rVV10 predicts that a 2D sheet of Mo2S2SeTe (C2/m) (thickness of 3 layers) (remark: doubtful) has an electron affinity of 4.05 eV. DFT-HSE06 gives the (010) surface of Ba2HfOS3 (Immm) (5.0 Å film) an electron affinity of 1.67 eV. DFT-r2SCAN gives the (110) facet of RbNa2Bi (Fm-3m) (14.1 Å slab) an electron affinity of 2.75 eV. DFT-r2SCAN gives the (100) facet of FrCdP (P4/nmm) (9.0 Å slab) an electron affinity of 2.33 eV. HISS predicts that a Se dopant on a S site (SeS) in a sheet of zirconium disulfide (x_Se = 5.56%) has an electron affinity of 5.00 eV. DFT-r2SCAN gives a 2D sheet of germanium telluride (remark: doubtful) an electron affinity of 3.48 eV. DFT-HSE06 predicts that the (110) facet of HgZnSSe (P2221) (4.1 Å slab) has an electron affinity of 3.60 eV. DFT-r2SCAN gives the (110) facet of ordered MgSe0.5Te0.5 (P4/mmm) (14.3 Å slab) an electron affinity of 3.77 eV. DFT-PBEsol predicts that the (110) surface of B2NP (Pmc21) (12.5 Å film) has an electron affinity of 4.26 eV. SCAN gives the (100) facet of Rb2MgCl2Br2 (I4/mmm) (12.5 Å slab) an electron affinity of 1.56 eV. HSE06+D3(BJ) gives a 2D sheet of LaAt3 (Cmcm) (1L nanosheet) an electron affinity of 3.42 eV. r2SCAN+rVV10 predicts that a 2D sheet of SiBiTe3 (P-31m) (thickness of 2 layers) has an electron affinity of 3.89 eV. r2SCAN+rVV10+SOC predicts that a sheet of Hf4ZrS4Se6 (Cm) (2 layers) has an electron affinity of 5.13 eV. DFT-HSE06 predicts that the (11-20) facet of lutetium oxyselenide (P63/mmc) (7.4 Å slab) has an electron affinity of 2.45 eV. DFT-HSE06 gives the (010) facet of bismuth oxide (Pbcn) (5.2 Å slab) an electron affinity of 1.66 eV. HSE06+D3(BJ) predicts that a sheet of HfZrS2Te2 (Cm) (1 layer) has an electron affinity of 4.82 eV.